Calculated properties

amorphous SiO<sub>2</sub> with 4.1 OH groups/nm², C atom (in a molecule with no bond to the surface; bonded to 3 H and C) of intact adsorbed EtOH, adsorbate coverage of 0.69 per nm² | r2SCAN+rVV10 (remark: one small patch, and a learned potential made the glass; the surface is metastable, as it has a lower form) | interatomic distance between bonded C and H atoms 1.09 angstrom | C–C bond length 1.51 angstrom | height relative to the topmost heavy atom of the surface before adsorption -0.7 angstrom